H-covered Si(001)-2×1, reaction GeH3SiH3(g) + H* → GeH3* + SiH4(g) (exchange with a surface group; the molecule's Ge atom gives one of its own H atoms to the leaving group, and takes the surface's) at a surface Ge atom next to Ge, 2.36 nm² cell / RPBE//r2SCAN+rVV10 (remark: not checked against measurements) / adsorption energy before reaction (negative if bound) 0.42 eV / reaction energy (from the separated reactants to the separated products) -0.22 eV / reaction energy (from the separated reactants to the adsorbed products, before desorption) -0.11 eV / desorption energy of the gaseous product -0.11 eV
Cl/Ge(110), reaction SiH2Cl2(g) + Cl* → H* + SiHCl3(g) (exchange with a surface group; the two bonds swap partners) at a surface Ge atom, surface cell area 1.36 nm² / RPBE//r2SCAN+rVV10 (remark: not checked against measurements; includes the strain of a crowded layer) / adsorption energy before reaction (negative if bound) 0.14 eV / reaction energy (from the separated reactants to the separated products) -0.96 eV / reaction energy (from the separated reactants to the adsorbed products, before desorption) -0.80 eV / desorption energy of the gaseous product -0.16 eV
amorphous HfO2 with an unpassivated surface, ligand transfer O* + SO2Cl2 → O-SO2Cl* + Cl*, which hands Cl to a top Hf atom (originally bonded to 5 O), surface unit cell of 1.19 nm² / rev-vdW-DF2//r2SCAN+rVV10 (remark: not checked against measurements; one patch of a glass that a learned potential made) / adsorption energy before reaction (negative if bound) -0.79 eV / reaction energy (from the separated reactants to the product) -2.58 eV / reaction energy (from the separated reactants to the product, at the best site found) -3.38 eV
Si(100)-(2×1), with one F on each dimer atom, etch step F2(g) → F (on a further Si) + F (on its neighbour Ge and a further Si), with the surface's Ge-Si parted (the first reaction of F2 near the Si-Ge back bond of (*Ge)(*Si)SiF2; once the site has reacted with 1 F2; Ge in place of one of the site's Si neighbours), 1.18 nm² cell / RPBE//r2SCAN+rVV10 (remark: not checked against measurements) / adsorption energy before reaction (negative if bound) 0.17 eV / reaction energy (from the separated reactants to the product) -4.77 eV
α-cristobalite SiO2(101) with 4.9 single silanols per nm², reaction O-H* + TaCl5 → O-TaCl4* + HCl (first ligand exchange), 1.63 nm² cell / HSE06-D3(BJ)//r2SCAN+rVV10 (remark: not checked against measurements) / adsorption energy before reaction (negative if bound) -1.22 eV / reaction energy (from the separated reactants to the separated products) -0.73 eV / reaction energy (from the separated reactants to the separated products, at the best site found) -0.71 eV / reaction energy (from the separated reactants to the adsorbed products, before desorption) -1.14 eV / desorption energy of the gaseous product 0.41 eV
β-Si3N4(10-10) functionalized with 4.5 NH2 and 4.5 NH per square nanometer, reaction NH2* + aniline → NHPh* + NH3 (surface group's replacement), 1.32 nm² surface cell / rev-vdW-DF2//r2SCAN+rVV10 (remark: not checked against measurements) / adsorption energy before reaction (negative if bound) -0.82 eV / reaction energy (from the separated reactants to the separated products) -0.03 eV / reaction energy (from the separated reactants to the separated products, at the best site found) -0.33 eV / reaction energy (from the separated reactants to the adsorbed products, before desorption) -0.40 eV / desorption energy of the gaseous product 0.37 eV
adsorbate-free (10-10) surface of wurtzite-type ZnO, reaction WF6 → WF5* + F* (dissociative adsorption), surface cell area 1.34 nm² / rev-vdW-DF2//r2SCAN+rVV10 (remark: not checked against measurements) / adsorption energy before reaction (negative if bound) -1.55 eV / reaction energy (from the separated reactants to the product) -1.51 eV
bare α-Al2O3(0001), ligand transfer O* + CCl4 → O-CCl3* + Cl*, which hands Cl to a top Al atom (originally bonded to 3 O), 1.37 nm² cell / RPBE//r2SCAN+rVV10 (remark: not checked against measurements) / adsorption energy before reaction (negative if bound) 0.10 eV
InP(001) 2×2 surface under H coverage, reaction Ga(CH3)3(g) + H* → Ga(CH3)2* + CH4(g) (exchange with a surface group; the molecule's C atom bonds to the surface group's H atom, and the rest of the molecule stays on the surface) at a surface P atom, one H per dimer, 1.39 nm² cell / RPBE//r2SCAN+rVV10 (remark: not checked against measurements) / adsorption energy before reaction (negative if bound) 0.01 eV / reaction energy (from the separated reactants to the separated products) -0.61 eV / reaction energy (from the separated reactants to the adsorbed products, before desorption) -0.50 eV / desorption energy of the gaseous product -0.10 eV
clean Pnma-NiSi(010) (shortest cell edge along b), etch step CHF3(g) → CHF2 (on 1 Si) + F (on 1 Si) (CHF3 breaking its C-F bond), surface unit cell of 1.13 nm² / RPBE//r2SCAN+rVV10 (remark: not checked against measurements; the surface is metastable, as it has a lower form) / adsorption energy before reaction (negative if bound) 0.16 eV / reaction energy (from the separated reactants to the product) -1.61 eV
adsorbate-free GaN(10-10), reaction AlCl3(g) → AlCl2* + Cl* (dissociative adsorption; AlCl2 goes to the N atom and Cl to the Ga atom) at two top atoms that surface each other across a trough (bare Ga and bare N), surface cell area 1.32 nm² / r2SCAN+rVV10 (remark: not checked against measurements) / adsorption energy before reaction (negative if bound) -3.42 eV / reaction energy (from the separated reactants to the product) -3.27 eV
fluorinated monoclinic ZrO2(-111), with 18.0 F per nm², ligand transfer F* + Hhfac → hfac* + HF, which hands hfac to a top Zr atom (originally bonded to 5 F and 3 O), 1.33 nm² cell / RPBE//r2SCAN+rVV10 (remark: not checked against measurements; the starting site has a lower form; the surface is metastable, as it has a lower form) / adsorption energy before reaction (negative if bound) 0.48 eV / reaction energy (from the separated reactants to the separated products) 1.23 eV / reaction energy (from the separated reactants to the adsorbed products, before desorption) 2.07 eV
AlN(10-10) with NH2 on every surface Al and H on every surface N, one per atom, reaction N-AlMe(OiPr)* + H → N-Al(OiPr)(CH2)* + H2 (hydrogen abstraction by a radical; following N-H* + AlMe2(OiPr) → N-AlMe(OiPr)* + CH4; the grafted Al is bonded to one N and one NH2 of the surface), surface cell area 0.93 nm² / HSE06-D3(BJ)//r2SCAN+rVV10 (remark: not checked against measurements) / adsorption energy before reaction (negative if bound) -0.15 eV / reaction energy (from the separated reactants to the separated products) -0.14 eV / reaction energy (from the separated reactants to the adsorbed products, before desorption) -0.20 eV / desorption energy of the gaseous product 0.07 eV
otherwise clean Al0.5Ga0.5N(10-10), reaction NH3(g) + CH3* → NH2* + CH4(g) (exchange with a surface group; the molecule's H atom bonds to the surface group's C atom, and the rest of the molecule stays on the surface) at a surface Ga atom, a neighbouring N bears H, 1.27 nm² cell / rev-vdW-DF2//r2SCAN+rVV10 (remark: not checked against measurements; one random arrangement of the alloy) / adsorption energy before reaction (negative if bound) -1.46 eV / reaction energy (from the separated reactants to the separated products) -0.42 eV / reaction energy (from the separated reactants to the adsorbed products, before desorption) -0.62 eV / desorption energy of the gaseous product 0.21 eV
Ru(0001), with a quarter layer of O in hcp hollows (2×2), etch step HBr(g) → Br (on 1 Ru) + H (on 1 O) (HBr splitting its H-Br bond, starting over Ru and O), surface unit cell of 1.01 nm² / r2SCAN+rVV10 (remark: not checked against measurements) / adsorption energy before reaction (negative if bound) -0.84 eV / reaction energy (from the separated reactants to the product) -1.53 eV
fluorinated (111) facet of bixbyite-phase In2O3 with 3.4 bridge-bonded F per nm², etch step HF(g) → F (on 1 In) + H (on 1 O) (HF splitting its H-F bond, starting over In and O), 1.78 nm² supercell / HSE06-D3(BJ)//r2SCAN+rVV10 (remark: not checked against measurements) / adsorption energy before reaction (negative if bound) -1.07 eV / reaction energy (from the separated reactants to the product) -1.08 eV
bare rutile SnO2(110), etch step CHF3(g) → CF2 (near the surface, with no covalent bond to it) + F (on 1 Sn) + H (on 1 O) (CHF3 breaking its C-F bond), 1.29 nm² cell / rev-vdW-DF2//r2SCAN+rVV10 (remark: not checked against measurements; sensitive to the slab's thickness) / adsorption energy before reaction (negative if bound) -0.56 eV
clean Si0.75Ge0.25(001)-2×1, reaction GeH4(g) → GeH3* + H* (dissociative adsorption) at the two atoms of one dimer (bare Si and bare Si), 2.41 nm² cell / rev-vdW-DF2//r2SCAN+rVV10 (remark: not checked against measurements; one random arrangement of the alloy) / adsorption energy before reaction (negative if bound) -0.49 eV / reaction energy (from the separated reactants to the product) -2.11 eV
bare Si(001)-2×1 surface with one As atom buried just below the reaction site, reaction SiH2Cl2(g) → SiHCl2* + H* (dissociative adsorption) at the two atoms of one dimer (bare Si and bare Si), surface cell area 2.36 nm² / r2SCAN+rVV10 (remark: not checked against measurements) / adsorption energy before reaction (negative if bound) -0.34 eV / reaction energy (from the separated reactants to the product) -2.16 eV / reaction energy (from the separated reactants to the product, at the best site found) -2.31 eV
ZrF4(100) in the β phase, ligand transfer F* + AlCl(CH3)2 → Cl* + AlF(CH3)2, which hands Cl to a top Zr atom (originally bonded to 6 F; already with 1 Cl in place of as many F), surface unit cell of 1.54 nm² / r2SCAN+rVV10 (remark: not checked against measurements) / adsorption energy before reaction (negative if bound) -1.77 eV / reaction energy (from the separated reactants to the separated products) 0.41 eV / reaction energy (from the separated reactants to the adsorbed products, before desorption) -1.66 eV / desorption energy of the gaseous product 2.08 eV / reaction energy (from the separated reactants to the separated products, in the surface's lowest form found) 0.27 eV
GaP(001) 2×2 surface under H coverage, reaction SiH4(g) + H* → SiH3* + H2(g) (exchange with a surface group; the molecule's H atom bonds to the surface group's H atom, and the rest of the molecule stays on the surface) at a surface P atom, one H per dimer, 1.18 nm² cell / RPBE//r2SCAN+rVV10 (remark: not checked against measurements) / adsorption energy before reaction (negative if bound) 0.17 eV / reaction energy (from the separated reactants to the separated products) 0.57 eV / reaction energy (from the separated reactants to the adsorbed products, before desorption) 0.56 eV / desorption energy of the gaseous product 0.01 eV